First-principles data

## adsorbed Ti monomer on Ta(110) stretched biaxially by 1.5%
r2SCAN+rVV10 results
remark: functionals disagree on its spin
shortest interatomic distance to Ta at the equilibrium adsorption site (lowest in energy): 2.63 angstrom
elevation above the unadsorbed surface's outermost atom at the energetically lowest site: 1.95 angstrom
Bader charge at the lowest-energy site: 0.52 e
absolute Hirshfeld spin moment of the adatom at its most stable site: 1.60 μ_B